First-principles data

- Co4PtCu (P-6): DFT (r2SCAN) (remark: without LO-TO splitting) highest zone-center phonon frequency 268 cm⁻¹